DFT results

Q: What does r2SCAN give for orthorhombic BCuTi in No. 62?
A: The calculated band gap is 0.00 eV.

Task: estimate the PBE result for RuRh4Ga5 in C2/m.
Answer: net moment 0.00 μB/atom

Task: estimate the r2SCAN+rVV10 result for tetragonal SeTaZr in No. 129.
Answer: volume 20.1 Å³/atom

Task: estimate the HSE06 result for tetragonal Ba₂O₆SrW in No. 87.
Answer: calculated least direct gap 4.45 eV

Q: What does r2SCAN give for orthorhombic BBeMn in No. 62?
A: The volume is 8.0 Å³/atom.

Q: What does r2SCAN give for PbGeF6 in P-1?
A: The energy of formation is -2.69 eV/atom.

Task: estimate the HSE06 result for cubic Be₂Cs₂O₃ in No. 199.
Answer: calculated band gap 4.46 eV

Task: estimate the r2SCAN+U result for Co7O8 in I-4m2.
Answer: volume 12.3 Å³/atom

Q: What does r2SCAN+rVV10 give for rhombohedral GeInTe₂ in No. 166?
A: The energy of formation is -0.19 eV/atom.

Task: estimate the r2SCAN result for tetragonal Pd₃Sb in No. 139.
Answer: calculated band gap 0.00 eV

Task: estimate the HSE06 result for Ho3InO6 in R3 (remark: 4f levels left out).
Answer: calculated least direct gap 5.20 eV

Task: estimate the PBE result for orthorhombic BiCs₃Te₃ in No. 36.
Answer: volume 57.5 Å³/atom

Q: What does r2SCAN+rVV10 give for monoclinic FeNbO4 in P2/c?
A: The calculated least direct gap is 1.94 eV.
When it is measured, the optical gap is 2.04 eV (monoclinic, powder, diffuse reflectance).

Task: estimate the r2SCAN result for half-Heusler TiPtSn in F-43m.
Answer: bulk modulus 151 GPa

Task: estimate the r2SCAN result for rhombohedral F₃MoNa₃O₃ in No. 146.
Answer: energy of formation -2.64 eV/atom

Task: estimate the r2SCAN+rVV10 result for orthorhombic ClFMn in No. 59.
Answer: calculated least direct gap 3.58 eV

Q: What does r2SCAN+rVV10 give for NiHf2Te2 in P-3m1?
A: The energy of formation is -0.47 eV/atom.

Q: What does PBE give for cubic LaN₃Re in No. 221?
A: The net moment is 0.00 μB/atom.

Task: estimate the r2SCAN+rVV10 result for rhombohedral InO₂Tl in No. 166.
Answer: density 9.57 g/cm³, energy above competing phases 58 meV/atom and cohesive energy 4.07 eV/atom

Q: What does PBE give for hexagonal BeNi₃W₂ in No. 194?
A: The bulk modulus is 254 GPa.

Q: What does PBE give for hexagonal BHf₂Lu₂S₃ in No. 194?
A: The bulk modulus is 118 GPa.

Task: estimate the r2SCAN+U result for CrGe₂NaO₆ pyroxene (remark: the magnetic order is undecided).
Answer: net moment 0.30 μB/atom

Q: What does r2SCAN give for monoclinic sodium antimonate in No. 12?
A: The net moment is 0.00 μB/atom.

Task: estimate the r2SCAN result for ZrSnTe in P4/nmm.
Answer: shear modulus 58 GPa and Young's modulus 143 GPa